Computed values

Calculations on rhombohedral HPoRb3 (R-3m, No. 166) with DFT-LDA yield a calculated widest gap near the Fermi level of 1.959 eV and a calculated gap between filled and empty levels of 1.959 eV.